diffusion of S along the Σ9 (221)[11̄0] symmetric tilt grain boundary of fcc Ir was studied in RPBE (remark: the same calculation in r2SCAN missed its lab check), where its energy of the substitutional S above the most stable state of S there equals 0.00 eV, its energy of the pair of substitutional S and a vacancy on Ir sites above the most stable state of S there equals 0.53 eV and its energy of the S interstitial or interstitialcy above the most stable state of S there equals 0.17 eV.
Within PBEsol, S migration along the fcc Cu Σ11 (332)[11̄0] symmetric tilt GB (remark: the same calculation in r2SCAN missed its lab check) is found to have an energy of the substitutional S above the most stable state of S there of 0.00 eV, an energy of the pair of substitutional S and a vacancy on Cu sites above the most stable state of S there of 0.32 eV and an energy of the S interstitial or interstitialcy above the most stable state of S there of 0.01 eV.
Within PBEsol, S diffusion along the coincidence interface of Rh(111) with Ti-terminated TiN(111) (matched at 16:13 surface cells, rotated by 13.9°, TiN strained by -0.4% and -0.4%) (remark: the same calculation in r2SCAN missed its lab check; an idealized interface) is found to have an energy of the substitutional S above the most stable state of S there of 0.00 eV, an energy of the pair of substitutional S and a vacancy on Rh sites above the most stable state of S there of 0.78 eV and an energy of the S interstitial or interstitialcy above the most stable state of S there of 1.13 eV.